Crystal  Space group  Method  Remark  Net magnetic moment [μB/atom]  lab value
SOD-ZnO  -  r2SCAN  -  0.00  ZnO (P63mc): saturation moment per atom = 0.0045 μB (298 K, defect-induced magnetism, 480 nm thick film, maximum versus thickness; bulk is diamagnetic, SQUID magnetometry)
Tl<sub>2</sub>Si<sub>2</sub>Se<sub>5</sub>  Cmcm  r2SCAN  -  0.00  -
Ga8As7P  F-43m  r2SCAN  -  0.00  -
MoHg<sub>7</sub>P<sub>13</sub>  P-3  r²SCAN+rVV10  the magnetic order is undecided  0.00  -
SrLaAlTiO6  Pmmm  r2SCAN  -  0.00  -
ordered InAs<sub>0.8</sub>P<sub>0.2</sub>  R3m  r2SCAN  -  0.00  -
Li<sub>6</sub>Zn<sub>3</sub>N<sub>4</sub>  P3m1  r2SCAN  -  0.00  -
NiAl<sub>2</sub>GeO<sub>6</sub>  Pna2<sub>1</sub>  r²SCAN+U  -  0.00  -
PbNi<sub>2</sub>SnO<sub>6</sub>  R3  r²SCAN+U  -  0.00  -
Y<sub>2</sub>Zn<sub>2</sub>S<sub>5</sub>  P-4m2  r2SCAN  -  0.00  -
ThZrMn<sub>18</sub>Co<sub>20</sub>  I4/m  r2SCAN  -  2.00  -
Zn(OH)F  Cmc2<sub>1</sub>  r2SCAN  -  0.00  -